Simulation summary

With DFT-LDA, we obtain for trigonal MgTlO6I (space group P312) (4 GPa) a lowest ω_opt(Γ) (< 0 if imaginary) of 88.52 cm-1.
Calculations on tetragonal neodymium copper germanide NdCu2Ge2 (space group I4/mmm) with GGA-PBEsol (remark: without LO-TO splitting) yield a highest phonon wavenumber at q = 0 (without LO–TO splitting) of 243 cm-1.
With mBJ, we obtain for monoclinic ordered Ba0.5Sr1.5MgAs2 (space group Cm) a computed band gap of 1.66 eV.
With LDA (VWN), we obtain for trigonal Ni-In compound Ni2In3 (space group P-3m1) (-0.8% axial strain in the [11-20] direction) a density of electronic states g(E) within roughly 0.2 eV on either side of the Fermi level of 0.335 states/eV per atom.